Computed values

At the DFT (PBE) level, a (110) slab of tetragonal ordered Hf0.5Zr0.5O2 in #88 (film thickness 3.6 Å) shows a surface energy γ of 0.80 J/m2.

According to DFT (PBEsol), a (111) slab of cubic YB6 (yttrium hexaboride) in #221 (film thickness 7.0 Å) (remark: doubtful: it includes the strain energy of another functional's geometry) has a surface energy γ of 1.59 J/m2.

At the DFT-LDA level, a (0001) slab of trigonal tellurium in #152 (film thickness 15.9 Å) (remark: doubtful: it includes the strain energy of another functional's geometry) shows a surface energy γ of 0.46 J/m2.

At the DFT-LDA level, the (100) surface of Ti2CO2 in I-4m2 (4.9 Å film) (remark: doubtful: it includes the strain energy of another functional's geometry) shows a surface energy γ of 1.52 J/m2.

At the MACE-MPA-0+D3(BJ) (machine-learned potential) level, the (010) surface of HfSnO4 in Cmmm (6.8 Å film) shows a surface energy γ of 1.22 J/m2.

At the PET-OMat-S (machine-learned potential) level, a (100) slab of R-niobium pentoxide in #12 (film thickness 19.3 Å) shows a surface energy γ of 0.61 J/m2.

According to SevenNet-0 (machine-learned potential), a (100) slab of tetragonal MnKP in #129 (film thickness 5.7 Å) (remark: not the ground state) has a surface energy γ of 0.60 J/m2.

According to DFT (PBEsol), a (11-20) slab of hexagonal CuCaP in #194 (film thickness 6.0 Å) has a surface energy γ of 1.31 J/m2.

At the PET-MAD-S 1.6 (machine-learned potential) level, the (001) surface of Sc2InN3 in Immm (4.8 Å film) shows a surface energy γ of 3.26 J/m2.

According to revPBE+D3(BJ), a (11-20) slab of hexagonal LaLu in #187 (film thickness 10.6 Å) (remark: doubtful: it includes the strain energy of another functional's geometry) has a surface energy γ of 1.20 J/m2.

According to DFT-LDA, a (110) slab of orthorhombic Al2CuAg in #47 (film thickness 6.1 Å) (remark: doubtful: it includes the strain energy of another functional's geometry) has a surface energy γ of 1.32 J/m2.

At the MACE-MPA-0 (machine-learned potential) level, a (110) slab of orthorhombic tridymite (silica) in #20 (film thickness 13.2 Å) shows a surface energy γ of 1.69 J/m2. In the lab, SiO2 (amorphous, fused silica) shows a mean surface energy of 0.3 J/m² (approximate, solid-vapour).

According to PET-MAD-S 1.6 (machine-learned potential), the (11-20) surface of MgCdS2 in P3m1 (4.1 Å film) has a surface energy γ of 0.46 J/m2.

According to PBE+D3(BJ), a (110) slab of zinc blende boron phosphide (film thickness 19.2 Å) (remark: doubtful: it includes the strain energy of another functional's geometry) has a surface energy γ of 2.42 J/m2.

At the MEAM (force field) level, a (001) slab of orthorhombic Ni2Fe3 in #71 (film thickness 13.3 Å) shows a surface energy γ of 2.19 J/m2.

At the PET-MAD-S 1.6 (machine-learned potential) level, a (10-10) slab of trigonal In6SbAs2P3 in #157 (film thickness 6.5 Å) shows a surface energy γ of 0.59 J/m2.

At the DFT (PBE) level, a (11-20) slab of rhombohedral ordered ZnS0.2Se0.8 in #160 (film thickness 4.0 Å) shows a surface energy γ of 0.24 J/m2.

According to DFT (PBEsol), the (100) surface of beta-AlGaO3 in C2/m (11.8 Å film) (remark: doubtful: it includes the strain energy of another functional's geometry) has a surface energy γ of 0.80 J/m2.

At the LAK level, a (100) slab of tetragonal ordered AlAs0.4Sb0.6 in #119 (film thickness 6.3 Å) (remark: doubtful: it includes the strain energy of another functional's geometry) shows a surface energy γ of 0.75 J/m2.

At the PET-OMat-S (machine-learned potential) level, a (10-10) slab of hexagonal PtMg2Si in #194 (film thickness 11.0 Å) shows a surface energy γ of 1.35 J/m2.

According to PBEsol+D3(BJ), a (11-20) slab of rhombohedral Cd2NF in #166 (film thickness 6.9 Å) (remark: doubtful: it includes the strain energy of another functional's geometry) has a surface energy γ of 1.30 J/m2.

According to PET-OMAD-S (machine-learned potential), a (110) slab of chalcopyrite zinc tin phosphide in #122 (film thickness 4.0 Å) has a surface energy γ of 0.69 J/m2.

According to DFT (PBEsol), a (100) slab of orthorhombic AlGa2Sb3 in #44 (film thickness 4.3 Å) has a surface energy γ of 0.50 J/m2.

According to DFT (PBE), a (010) slab of orthorhombic ordered Zr0.5Ti0.5Si in #26 (film thickness 5.1 Å) (remark: doubtful: it includes the strain energy of another functional's geometry) has a surface energy γ of 2.22 J/m2.